formula  system  functional  remark  ¹⁷⁷Hf Fermi contact hyperfine interaction [MHz]  axial part (A∥ − A_iso)/2 of the ¹⁷⁷Hf hyperfine tensor [MHz]
baddeleyite-type HfO2  hafnium self-interstitial (Hf_i), charge +3, spin 1/2, about C1 symmetry, nucleus: Hf with 7 O at 2.02 to 2.38 Å and 1 Hf at 2.56 Å, part of the defect and with the most spin  PBEsol on HSE06 geometries  hardly checked against measurements for such a metal; the orbital term is left out, and may be large; the isotropic part lacks core polarization  2.60  14.4